DFT results

Be on Al's site next to Ge on Al's site in wurtzite AlN (P63mc) (charge 0) was studied in r²SCAN, where its Bader charge of Al (one atom 3.8 Å from the defect's centre) equals 2.41 e, its Bader charge of Al (mean over 2 atoms 4.0 Å from the defect's centre) equals 2.41 e and its Bader charge of Al (mean over 2 atoms 4.3 Å from the defect's centre) equals 2.41 e.

A surface Al atom (bonded to 4 Al, and to 2 N of the adsorbate; 0.5 Å above the adsorbate-free surface's top heavy atom) beside the adsorbed product of the step N2H4 → NH2* + NH2* (N2H4 dissociates at its N-N bond) on bare Al(111) (coverage 0.91 per nm²) was studied in r2SCAN on r2SCAN+rVV10 geometries (remark: the product may have lower forms), where its Bader charge of Al (ground state) equals 1.24 e and its Bader charge of Al (with the core hole, counting its charge) equals 0.36 e.